Calculated properties

| crystal | space group | theory | theoretical minimum direct energy gap [eV] | theoretical E$_{g}$^SOC [eV] | theoretical spin-orbit-corrected direct band-gap energy [eV] |
|---|---|---|---|---|---|
| K$_{2}$Pt(IO$_{3}$)$_{6}$ | R$\bar{3}$ | DFT-HSE06 | 4.08 | 3.93 | 4.04 |